When V6RhAl (Pm-3) is calculated with DFT-r2SCAN, the Bader volume averaged over V sites is 12.2 Å^3, the Bader volume averaged over Rh sites is 20.5 Å^3 and the Bader volume averaged over Al sites is 14.0 Å^3.